Calculated properties

[HSE06 (partly with r2SCAN force constants) + T-matrix and Boltzmann transport] 3C-SiC (F-43m), Li on Si's site, neutral, 3 unpaired electrons, 1e20 defects/cm³ (remark: the same calculation in r2SCAN missed its lab check; leaves out scattering by the defect's spin or reorientation; may not be converged in the phonon mesh; the change in the bonds probably reaches beyond the atoms calculated; from a small supercell, whose images affect the defect strongly): lattice thermal conductivity at 300 K (with only the defect's mass change) = 433 W/(m K), lattice thermal conductivity at 300 K (with only the defect's force-constant change) = 217 W/(m K)